polar orthorhombic (Pca21) Hf0.5Zr0.5O2 with Mg on 6.25% of the cation sites and compensating vacancies on 3.12% of the O sites, stress-free, one quasi-random Hf15Zr15Mg2O62 cell, uniform polarization reversal with the polar and spacer layers swapping roles by r2SCAN+rVV10 (remark: this method missed its lab check; real films switch at far lower fields) → intrinsic switching field from the maximum slope of the energy path, forward 9.2 MV/cm, intrinsic E_c from the steepest slope of the path (backward) 5.2 MV/cm